When Al-site Mg (Mg(Al)) in theta-alumina [C2/m, No. 12] (6-coordinate Al site, mean Al–O bond length 1.93 Å, spin-only moments 1 μB (charge 0) and 0 μB (charge -1)) is calculated with DD-r²SCAN (remark: such values missed their lab check), the vertical optical emission energy, conduction band to defect, charge 0 before capture is 5.26 eV and the vertical photoionisation energy for hole release from charge state 0 is 3.39 eV. When the reaction Ga(CH3)3(g) + H* → Ga(CH3)2* + CH4(g) (exchange with a surface group; the molecule's C atom bonds to the surface group's H atom, and the rest of the molecule stays on the surface) at a surface N atom on InN(0001̄) surface with hydrogen adatoms (three-quarters of the surface atoms H-terminated, A = 1.30 nm² per cell) is calculated with r²SCAN+rVV10 (remark: not checked against measurements), the activation energy with respect to the adsorbed reactant is 1.59 eV, the apparent barrier referenced to separated reactants is -0.28 eV and the reverse barrier height with respect to the products in their adsorbed state is 0.74 eV. We ran optB88-vdW//rev-vdW-DF2 on the reaction Si2H6* → 2 SiH3* on Ni/Si-terminated NiSi(111) precovered with 1.9 (Cp) per nm² (1.54 nm² cell) (remark: the same calculation in rev-vdW-DF2 missed its lab check on clean surfaces' barriers; only an estimate, as no saddle converged) and found that its activation energy (Ea) relative to the adsorbed reactant state is 0.66 eV, its activation barrier for the back reaction starting from separately adsorbed products is 2.17 eV and its transition-state energy relative to the gas-phase reactant is 0.08 eV. When N₂O on Cl-terminated Si₀.₅Ge₀.₅(100)-(2×1), with one Cl per dimer atom (molecular adsorption, coverage 0.82 nm⁻²) is calculated with r²SCAN+rVV10 (remark: not checked against measurements; one random arrangement of the alloy; at best metastable, as a reacted form is lower in r2SCAN+rVV10), the energy of adsorption, negative when adsorption is favorable is -0.25 eV. When SiH₃CH₃(a) → SiH₂CH₃(a) + H(a) on Si-terminated Mo₃Si(110) predosed to a coverage of 7.4 Br atoms/nm² (1.35 nm² of surface per periodic cell) is calculated with rev-vdW-DF2 (remark: this method missed its lab check on clean surfaces' barriers; the layer rearranges into a higher form than its reference, and a lower one may exist; it binds differently on the clean surface), the ΔΔE_TS (covered − clean, each vs. gas phase) is 1.83 eV. When the reaction HCOOH* → HCOO* + H* on Rh(111) precovered with 1.9 (EtCp) per nm² (1.57 nm² cell) is calculated with RPBE//rev-vdW-DF2 (remark: the clean surface's cell may differ in width), the ΔΔE_TS (covered − clean, each vs. gas phase) is 0.11 eV. When an O atom (bonded to 3 Zn; to 4 Zn without the defect; 1.66 Å from the defect) at interstitial H (charge +1; as a hydroxyl; nearest metals Zn at 2.3 Å, Zn at 2.5 Å, In at 2.6 Å, In at 2.9 Å and Zn at 2.9 Å) in indium zinc oxide (amorphous, 1 In per 3 Zn) is calculated with HSE06 on r²SCAN geometries (remark: such values missed their lab check; a learned potential made the glass; includes a lasting rearrangement of the glass), the oxygen-17 quadrupolar coupling C_Q is 3.88 MHz. When a surface F atom (bonded to Zr of the adsorbate; 0.7 Å above the adsorbate-free surface's top heavy atom) beside reacted ZrCp(NMe2)3 (split into C9H17FN2Zr (with F from the slab, with no bond to the surface) and C2H6N (on Si)) on fluorine-terminated (101) surface of α-cristobalite SiO₂ with 4.9 F atoms/nm² (surface coverage 0.61 nm⁻²) is calculated with r²SCAN+rVV10 (remark: other products may be lower), the bond length between surface F and adsorbate Zr is 1.98 Å. We ran RPBE ΔSCF on r²SCAN+rVV10 geometries on an O atom (in ClMoO2; bonded to Mo, and to 2 Ni of the surface) of reacted MoO2Cl2 (split into ClMoO2 (on Ni) and Cl (on Ni)) on pristine nickel (111) substrate (surface coverage 1.20 nm⁻²) (remark: its lab check passed, but had no case like this; other products may be lower) and found that its O 1s core-level binding energy relative to EF (calibrated against one experimental peak) is 530.32 eV. We ran LAK on r²SCAN geometries on an O atom (of a hydroxyl; neighbours Zn at 2.00 Å (which has 4 O), In at 2.26 Å (5 O), In at 2.40 Å (5 O); H at 0.983 Å; 0.98 Å from the defect) at interstitial H (charge +1; as a hydroxyl; nearest metals Zn at 2.6 Å, In at 2.7 Å, In at 3.0 Å, In at 3.0 Å and In at 3.0 Å) in amorphous In-Ga-Zn oxide (In:Ga:Zn = 2:1:1) (remark: such values missed their lab check; a learned potential made the glass; includes a lasting rearrangement of the glass) and found that its oxygen-17 quadrupolar coupling C_Q is -5.58 MHz and its η (EFG) is 0.16. When a Ga atom (bonded to 4 O; 3.43 Å from the defect) at interstitial H (charge -1; as a hydroxyl; nearest metals Zn at 2.2 Å, Zn at 2.3 Å, Zn at 2.4 Å, Zn at 2.5 Å and Zn at 2.8 Å) in gallium zinc oxide (amorphous, 1 Ga per 1 Zn) is calculated with HSE06 on r²SCAN geometries (remark: such values missed their lab check; a learned potential made the glass; metals trap two of the electrons; includes a lasting rearrangement of the glass), the ⁷¹Ga quadrupole coupling constant (C_Q) is 20.6 MHz. When an O atom (bonded to 1 Ga and 3 Zn at 1.85 to 2.06 Å) in amorphous 1:3:6 indium-gallium-zinc oxide (undefected host, quenched structure no. 8) is calculated with LAK on r²SCAN geometries (remark: such values missed their lab check; a learned potential made the glass), the oxygen-17 quadrupolar coupling C_Q is -3.64 MHz. When a Ga atom (bonded to 4 O; 3.81 Å from the defect) at an O vacancy holding two H (charge 0; as two H on metals; the missing O was bonded to 3 Ga; nearest metals Ga at 1.9 Å, Ga at 2.0 Å, Ga at 2.1 Å, Ga at 3.7 Å and Ga at 3.9 Å) in indium gallium oxide (amorphous, 1 In per 5 Ga) is calculated with DFT (r2SCAN) (remark: such values missed their lab check; a learned potential made the glass), the ⁷¹Ga quadrupole coupling constant (C_Q) is -14.5 MHz and the η (EFG) is 0.44. When decomposition of SiH₃CH₃* to CH₃* + SiH₃* on t-WSi₂(112) with Si termination and a precoverage of 18.5 W/nm² (1.24 nm² of surface per periodic cell) is calculated with r²SCAN+rVV10//rev-vdW-DF2 (remark: the same calculation in rev-vdW-DF2 missed its lab check on clean surfaces' barriers; an adsorbed state may be short-lived; it may split as it lands; the layer is metastable; only an estimate, as no saddle converged; further bonds break past the saddle; the top lies below the separated reactants or products), the activation energy (Ea) relative to the adsorbed reactant state is -0.02 eV. When the S-vacancy pair (S(As)–V(Ga)) in GaAs (gallium arsenide) (charge 0, spin 1, about Cs symmetry, nucleus: As with 4 Ga at 2.45 to 2.47 Å, 4.07 Å from the atom with the most spin, mean of 2 alike) is calculated with r²SCAN on HSE06 geometries (remark: the ground state is unsure; the isotropic part lacks core polarization; in a test radical the isotropic part was over 25% off the all-electron value), the isotropic part of the ⁷⁵As hyperfine interaction is 9.65 MHz and the b(⁷⁵As) (anisotropic hf term, A∥ = a + 2b) is 8.27 MHz. We ran DFT (r2SCAN) on decohesion at a (0001) layer of cadmium atoms substituting for ruthenium in hexagonal Ru (ruthenium) [P6₃/mmc, No. 194] (Γ_Cd = 3.95 nm⁻² (1 per 4 primitive 2D cells), cell charge q = 0, cut between atomic planes spaced by 2.13 Å, post-cleavage state with Cd on the geometry-optimized surface) (remark: r2SCAN probably overstates the clean faces' magnetism) and found that its Bader charge on Cd is 0.25 e, its minimum Cd-Ru distance is 2.803 Å and its Cd height above the topmost host atom is 0.73 Å.